Q: What does DFT (PBEsol) give for LiBiO3 (space group R-3)?
A: The CBM effective mass is 0.36 m_0.

Q: What does DFT (PBEsol) give for W2MoSi6 (space group C222) ((010) in-plane biaxial strain of +1%)?
A: The E_strain is 4.208 meV atom⁻¹ and the ⟨σ∥⟩ (tension positive) is 5.085 GPa.

Q: What does GW (G0W0@LDA) give for InNbO4 (space group Cmmm) (+2% biaxial strain in the (001) plane)?
A: The calculated min. direct gap is 3.315 eV.

Task: estimate the vdW-DF-C09 result for collinsite (Ca2MgH4P2O10).
Answer: CBM effective mass 0.47 m_0

Q: What does PBEsol0 give for PbSrHf2O6 (space group Fm-3m)?
A: The calculated bandgap is 5.22 eV.

Q: What does DFT (PBE) give for rock-salt NbC (space group Fm-3m)?
A: The C44 is 167.6 GPa, the VRH Poisson's ratio is 0.225, the aggregate compressional wave velocity VP is 8.603 km s⁻¹, the polycrystalline shear wave velocity is 5.123 km s⁻¹ and the Debye temperature (elastic) is 753.5 K.
In experiments on NbC (Fm-3m), the C44 is 150 GPa (rock salt, single crystal), the Poisson's ratio is 0.22 (cubic, 293 K) and the Debye temperature is 761 K (NaCl type, calorimetric).

Task: estimate the rigid-ion Morse (force field) result for ordered Sn0.5Si0.5O2 (space group P2_1) (remark: doubtful: it relaxed to a cell whose proportions differ from the given one's by over 8%).
Answer: GH 30.19 GPa, Young's modulus (Voigt–Reuss–Hill average) 62.75 GPa, VRH Poisson's ratio 0.039, aggregate compressional wave velocity VP 3.957 km s⁻¹, polycrystalline shear wave velocity 2.740 km s⁻¹ and Debye temperature (elastic) 363.8 K

Task: estimate the PBE0 result for ScGe2SbTe5 (space group P3m1).
Answer: calculated bandgap 1.26 eV

Q: What does DFT (PBEsol) give for a two-dimensional crystal of AsP (in-plane εxx = εyy = +1.5%)?
A: The valence band maximum below the vacuum level is 4.71 eV.

Task: estimate the DFT (PBEsol) result for Zr6FeTe2 (space group P-62m).
Answer: N(E) within ~0.2 eV of EF 0.855 states/eV per atom

Task: estimate the PET-OMat-S (machine-learned potential) result for ordered Ge0.5Si0.5P (space group Cm) ((010) in-plane biaxial strain of +4.5%).
Answer: E_strain 34.92 meV atom⁻¹ and ⟨σ∥⟩ (tension positive) 6.609 GPa

Q: What does PET-OMat-S (machine-learned potential) give for BaCd2P2 (space group P-3m1) (constrained to the BaCd2As2 lattice)?
A: The C44 is 23.32 GPa.